Computed values

Compound  Symmetry  Theory  Linear dichroism of the F K edge [Mb]  Depth of the F K edge's first peak under the conduction band by the Bethe-Salpeter equation [eV]
cubic NF3 (nitrogen trifluoride)  P213  BSE on r²SCAN  0.00  8.9
NOF3  R3m  BSE on r²SCAN  3.22  7.5